Calculated properties

Crystal	System	Functional	Remark	Result
In_Ta defect 1.2 Å beneath the Si-terminated (10-12) surface of TaSi2	off-site relaxation of In	rev-vdW-DF2	this method missed its lab check on pure metals	substitution energy of In for Ta (In referenced to gas-phase InH3 minus 3/2 H2, Ta to solid Ta) -0.80 eV; segregation energy ΔE_seg referenced to a like site 4.2 Å beneath the surface (negative values favour this site) -3.10 eV
P substituting for one Mo atom at a depth of 1.1 Å in Si-terminated tetragonal MoSi2(112)	off-site relaxation of P	r²SCAN+rVV10 on rescaled rev-vdW-DF2 geometries	the same calculation in rev-vdW-DF2 missed its lab check on pure metals	substitution energy of P for Mo (P referenced to gas-phase PH3 minus 3/2 H2, Mo to solid Mo) 2.41 eV; segregation energy ΔE_seg referenced to a like site 5.0 Å beneath the surface (negative values favour this site) -2.61 eV
carbon substituted for one ruthenium atom 2.2 Å beneath the CsCl-type RuSi(110) surface terminated by both ruthenium and silicon	off-site relaxation of C	BEEF-vdW on rescaled rev-vdW-DF2 geometries	the same calculation in rev-vdW-DF2 missed its lab check on pure metals; metastable, as the impurity lies lower away from the site	substitution energy of C for Ru (C referenced to gas-phase CH4 minus 2 H2, Ru to solid Ru) 5.08 eV; segregation energy ΔE_seg referenced to a like site 4.2 Å beneath the surface (negative values favour this site) -0.20 eV
Sn-substituted Al3Ti(110) (Al-terminated, one Al → Sn, site depth 1.1 Å)	-	r²SCAN+rVV10 on rescaled rev-vdW-DF2 geometries	the same calculation in rev-vdW-DF2 missed its lab check on pure metals	substitutional energy of Sn at the Al site (reference states: crystalline α-Sn and Al) 0.10 eV; segregation energy ΔE_seg referenced to a like site 4.0 Å beneath the surface (negative values favour this site) -0.50 eV
single substitutional Ga impurity in the surface plane of Cu(100)	-	rev-vdW-DF2	this method missed its lab check on pure metals	substitution energy of Ga for Cu (Ga referenced to gas-phase GaH3 minus 3/2 H2, Cu to solid Cu) -2.23 eV; segregation energy ΔE_seg referenced to a like site 5.4 Å beneath the surface (negative values favour this site) -0.36 eV
iridium in place of an tantalum atom in amorphous TaB2	average over sites	PBEsol on r²SCAN geometries	not checked against measurements; a learned potential made the glass	substitutional defect formation energy (bulk Ir and bulk Ta reservoirs) 1.70 eV
P in place of one Ni atom 1.6 Å below the Ni/Si-terminated NiSi(010) surface	axes b < a < c, P relaxes off the site	RPBE on rescaled rev-vdW-DF2 geometries	the same calculation in rev-vdW-DF2 missed its lab check on pure metals; a host atom moved far off its site; metastable, as the impurity lies over 1 eV lower away from the site	E_sub (P from PH3(g) − 3/2 H2(g), Ni to FM bulk Ni) 1.96 eV; segregation energy ΔE_seg referenced to a like site 5.0 Å beneath the surface (negative values favour this site) -1.03 eV
Hf_Al defect in the topmost plane of the Al-terminated (110) surface of Al3Ta	-	rev-vdW-DF2	this method missed its lab check on pure metals	Hf_Al defect formation energy with chemical potentials from solid Hf and solid Al 1.37 eV; segregation energy ΔE_seg referenced to a like site 5.3 Å beneath the surface (negative values favour this site) 0.12 eV
Ag-substituted Mo3Si(110) (Si-terminated, one Si → Ag, site depth 3.2 Å)	-	RPBE on rescaled rev-vdW-DF2 geometries	the same calculation in rev-vdW-DF2 missed its lab check on pure metals	Ag_Si defect formation energy with chemical potentials from solid Ag and solid Si 2.64 eV
Ta on Cu's site in amorphous Cu50Ta50	mean over sites	PBEsol on r²SCAN geometries	not checked against measurements; a learned potential made the glass; only 2 sites gave a value	substitutional defect formation energy (bulk Ta and bulk Cu reservoirs) 0.65 eV
δ-Ni2Si(100) slab in which one Si atom 0.6 Å below the Ni-terminated surface is replaced by In	In relaxes to an off-site position, axes chosen so that b < a < c	BEEF-vdW on rescaled rev-vdW-DF2 geometries	the same calculation in rev-vdW-DF2 missed its lab check on pure metals; the clean slab may be magnetic; run without spin, though it may be magnetic	substitution energy of In for Si (In referenced to gas-phase InH3 minus 3/2 H2, Si to solid Si) -1.12 eV
W_Al in IrAl(110) (Al/Ir-terminated, site depth 4.4 Å)	-	BEEF-vdW on rescaled rev-vdW-DF2 geometries	the same calculation in rev-vdW-DF2 missed its lab check on pure metals	W_Al defect formation energy with chemical potentials from solid W and solid Al 3.29 eV
one gallium atom replacing titanium at a lattice site 1.3 Å below the terminating aluminum layer of the gamma-phase TiAl (110) surface	Miller indices refer to the four-atom cell	r²SCAN+rVV10 on rescaled rev-vdW-DF2 geometries	the same calculation in rev-vdW-DF2 missed its lab check on pure metals; the slab may have a lower magnetic state	substitution energy of Ga for Ti (Ga referenced to gas-phase GaH3 minus 3/2 H2, Ti to solid Ti) -1.62 eV; segregation energy ΔE_seg referenced to a like site 4.2 Å beneath the surface (negative values favour this site) -0.14 eV
Rh_Si defect in the topmost plane of the Si-terminated (111) surface of CoSi2	off-site relaxation of Rh	rev-vdW-DF2	this method missed its lab check on pure metals; the thin clean slab is slightly more stable with its upper planes slid	Rh_Si defect formation energy with chemical potentials from solid Rh and solid Si 0.20 eV; segregation energy ΔE_seg referenced to a like site 6.1 Å beneath the surface (negative values favour this site) -0.08 eV
Al-terminated θ-CuAl2(001) with one Cu atom 3.5 Å below the surface replaced by F	off-site relaxation of F	rev-vdW-DF2	this method missed its lab check on pure metals	substitution energy ΔE_sub (F source: HF gas minus 0.5 H2, Cu sink: solid Cu) 0.71 eV
Hf substituting for one Co atom at a depth of 0.2 Å in Al/Co-terminated CoAl(110)	-	r²SCAN+rVV10 on rescaled rev-vdW-DF2 geometries	the same calculation in rev-vdW-DF2 missed its lab check on pure metals; the slab may have a lower magnetic state	substitution energy ΔE_sub (Hf source: solid Hf, Co sink: bulk ferromagnetic Co) 0.58 eV; segregation energy ΔE_seg referenced to a like site 4.1 Å beneath the surface (negative values favour this site) -2.34 eV